Within PBEsol, mercury gallium sulfide (HgGa2S4) in Ama2, no. 40 is found to have an E_form of -0.53 eV per atom. Pt4GeSi3 in Pm, no. 6 was studied in r2SCAN (remark: doubtful: it includes the strain energy of another functional's geometry), where its E_form equals -0.63 eV per atom. In3B5N8 in P3m1 was studied in r2SCAN+D3(BJ)+SOC (remark: doubtful: it includes the strain energy of another functional's geometry), where its E_form equals 0.12 eV per atom. Zr3SiO8 in Pmm2, no. 25 was studied in SevenNet-0 (machine-learned potential), where its E_form equals -2.99 eV per atom.